Within DFT-PBE, AgBi3Te3S2 (space group R3m) is found to have a net magnetization of 0.00 μB/atom.
NaLiSiO3 (space group Pna21) was studied in DFT-r2SCAN, where its volume equals 11.3 Å³ per atom.